LDA gives CGe₃Si₄Sn₂ (Cm, monoclinic) (remark: doubtful: it includes the strain energy of another functional's geometry) a mixing energy relative to SnGe₂Si₂ and SnC₂Si₂ in the Cm structure of 105.4 meV/atom.